Computed values

- hexagonal HfZrB4 [#191]: optB88-vdW (remark: doubtful: it includes the strain energy of another functional's geometry) energy of formation -1.07 eV/atom
- monoclinic GaAl4P2Sb3(010) [#8], film thickness 8.3 Å: HSE03 ionization energy 5.38 eV
- monoclinic LaPtGe3(100) [#10], film thickness 17.0 Å: r²SCAN mean distance to the nearest neighbour 2.591 Å, distance between the film's outermost nuclei 17.49 Å, shortest distance between two atoms 2.368 Å
- monoclinic Pd2In(110) [#12], film thickness 3.7 Å: PBEsol surface energy 1.55 J/m2
- rhombohedral MgLa2MoO6 [#148]: r²SCAN lattice constant a 5.682 Å, lattice constant c 13.47 Å
- monoclinic MgCu2Zn6 [#12]: PBEsol lattice constant a 8.073 Å, lattice constant b 3.919 Å, lattice constant c 8.030 Å, density 7.306 g/cm³, mean distance to the nearest neighbour 2.564 Å, β of the conventional cell 103.4 °
- hexagonal Pd3Cu(10-10) [#194], film thickness 9.3 Å: LDA (VWN) (remark: doubtful: it includes the strain energy of another functional's geometry) surface energy 1.86 J/m2
- SnGe5 [P63mc], Bi substituting for Ge (site 4 of 5), 1 in 40: r2SCAN+rVV10 (remark: doubtful) substitution energy 0.91 eV
- hexagonal Sr2NiCuSb2 [#187], Al atom occupying a Ni lattice site, 1/4 substitution: vdW-DF2 (remark: doubtful: it includes the strain energy of another functional's geometry) substitution energy -0.15 eV
- bcc V(111), film thickness 16.2 Å: LDA work function 4.14 eV; vs measured: V (Im-3m): work function = 4.1 eV
- orthorhombic Ga2Al2PSb2As [#25]: r²SCAN mean distance from Sb to its 4 nearest neighbours 2.619 Å
- PdCo2Ge2 [P4/mbm], (100) surface, 6.8 Å film: LDA (remark: doubtful: it includes the strain energy of another functional's geometry) surface energy 2.47 J/m2
- monoclinic Sn7Si9 [#8], neutral vacant Sn site (site 5 of 7), 48-atom supercell, Si-rich conditions: PET-OMat-S (machine-learned potential) (remark: doubtful: a label or description may not fit the structure that was computed) defect formation energy 0.35 eV
- triclinic In4Ga3As3Sb4 [#1], Se atom occupying an As lattice site (next to 4 In), 1/6 substitution: TM (remark: doubtful: it includes the strain energy of another functional's geometry) substitution energy -0.10 eV
- tetragonal Sr2OPo [#129], neutral vacant Sr site (10-fold site), supercell size: 32 atoms: optB88-vdW calculated widest gap near the Fermi level 1.179 eV, calculated gap between filled and empty levels 0.450 eV
- IrSn2 [Fm-3m]: r²SCAN lattice constant a 6.368 Å; vs measured: a = 6.34 Å (cF12)
- tetragonal Pt5Ag4(110) [#139], film thickness 12.0 Å: r²SCAN density of states within about 0.2 eV of the Fermi level 0.757 states/eV per atom
- tetragonal BaZnGe3 [#107], Al atom occupying a Zn lattice site, 1/5 substitution: PBEsol substitution energy 0.06 eV
- tetragonal Hf4ZnGa(101) [#124], film thickness 4.0 Å: HSE06 calculated band gap 0.00 eV
- La4GaSb [C2/c]: r2SCAN+SOC energy of formation -0.72 eV/atom
- cubic TiVRuSn [#216]: LDA calculated band gap 0.00 eV
- tetragonal LuSb2O4Cl [#123], neutral vacant Cl site, supercell size: 32 atoms: r²SCAN mean outward shift of the defect site's first shell of neighbours 0.009 Å, largest shift of a host atom 0.048 Å
- rhombohedral SnGe2Si3N8 [#160], neutral Ge on the Si site, supercell size: 28 atoms: HSE06 calculated widest gap near the Fermi level 3.815 eV, calculated gap between filled and empty levels 3.815 eV
- NiAs-type AlP [#194], neutral vacant P site, 48-atom supercell, P-rich conditions: PBEsol defect formation energy 1.90 eV